Calculated properties

[r²SCAN+rVV10] MgSbS2Cl (C2/m): hole density-of-states effective mass = 2.1 m_e, effective density of states in the valence band at 300 K = 7.5e+19 cm^-3, energy spacing of the two uppermost valence bands = 0.15 eV
[r²SCAN+rVV10] TlBr2F (C2/m): hole density-of-states effective mass = 5.2 m_e, effective density of states in the valence band at 300 K = 3e+20 cm^-3, energy spacing of the two uppermost valence bands = 0.03 eV
[r²SCAN+U+rVV10] lead cobalt chloride (PbCo2Cl6) (C2/m): hole density-of-states effective mass = 5.5 m_e, effective density of states in the valence band at 300 K = 3.2e+20 cm^-3, splitting between the top valence band and the next same-spin band = 0.01 eV
[r²SCAN+rVV10] Ta3I7 (Cmce): hole density-of-states effective mass = 2.9 m_e, effective density of states in the valence band at 300 K = 1.2e+20 cm^-3, energy spacing of the two uppermost valence bands = 0.00 eV
[r²SCAN+rVV10] SrMo2O5(SeO3)2 (P-1): hole density-of-states effective mass = 5.0 m_e, effective density of states in the valence band at 300 K = 2.8e+20 cm^-3, energy spacing of the two uppermost valence bands = 0.19 eV
[r²SCAN+rVV10] (NH4)2MgF4 (P2_1/c): hole density-of-states effective mass = 5.9 m_e, effective density of states in the valence band at 300 K = 3.6e+20 cm^-3, energy spacing of the two uppermost valence bands = 0.18 eV
[r²SCAN+rVV10] Ba(OH)Cl·4H2O (P-1): hole density-of-states effective mass = 11 m_e, effective density of states in the valence band at 300 K = 8.7e+20 cm^-3, energy spacing of the two uppermost valence bands = 0.01 eV
[r²SCAN+rVV10] manganese gallium selenide (MnGaSe3) (C2/m): hole density-of-states effective mass = 1.2 m_e, effective density of states in the valence band at 300 K = 3.5e+19 cm^-3, splitting between the top valence band and the next same-spin band = 0.22 eV
[r²SCAN+rVV10] As2P (C2/m): hole density-of-states effective mass = 1.2 m_e, effective density of states in the valence band at 300 K = 3.5e+19 cm^-3, energy spacing of the two uppermost valence bands = 0.23 eV
[r²SCAN+U+rVV10] TlWOCl4 (C2/m): hole density-of-states effective mass = 1.9 m_e, effective density of states in the valence band at 300 K = 6.3e+19 cm^-3, splitting between the top valence band and the next same-spin band = 0.88 eV
[r²SCAN+rVV10] Cd(NO3)(OH)·H2O (Pbca): hole density-of-states effective mass = 8.7 m_e, effective density of states in the valence band at 300 K = 6.5e+20 cm^-3, energy spacing of the two uppermost valence bands = 0.00 eV
[r²SCAN+rVV10] InSiSe3 (C2/m): hole density-of-states effective mass = 1.6 m_e, effective density of states in the valence band at 300 K = 5.3e+19 cm^-3, energy spacing of the two uppermost valence bands = 0.51 eV